When a surface Ta atom (bonded to 5 O, and to O of the adsorbate; 1.9 Å below the adsorbate-free surface's top heavy atom) beside intact adsorbed EtOH on amorphous Ta2O5 with 4.7 OH per nm² (coverage 0.79 per nm²) is calculated with r2SCAN ΔSCF on r2SCAN+rVV10 geometries (remark: its lab check passed, but had no case like this; one small patch, and a learned potential made the glass; the surface is metastable, as it has a lower form; less sure for a transition metal in a compound), the XPS chemical shift of Ta 4f7/2 from the substrate component is 0.36 eV, the Ta 4f7/2 BE shift from the substrate line (initial-state part only) is 0.20 eV and the Ta 4f7/2 final-state shift vs. the substrate line is 0.16 eV.
When a surface Ta atom (bonded to H and 3 N; level with the adsorbate-free surface's top heavy atom; one of 2 alike) beside reacted SiMe3(NMe2) (split into C4H12NSi (on Ta), CH2 (on Ta) and H (on Ta)) on bare θ-TaN(0001), ending in Ta (coverage 1.12 × 10¹⁴ cm⁻²) is calculated with PBEsol ΔSCF on r2SCAN+rVV10 geometries (remark: its lab check passed, but had no case like this; the surface is metastable, as it has a lower form; other products may be lower), the XPS chemical shift of Ta 4f7/2 from the substrate component is -0.74 eV.